Calculated properties

Compound & System & Functional & Density of states N(E) averaged over approximately E$_F$ ± 0.4 eV [states/eV per atom] & Spin polarization around the Fermi energy [%] & Largest local magnetic moment (spin contribution) [μB] \\
\hline
awaruite (Ni$_3$Fe) & substitutional Ta impurity at the Ni site (Ta$_{Ni}$), substitution level 1/24 & GGA-PBEsol & 0.915 & -54.86 & 2.858 \\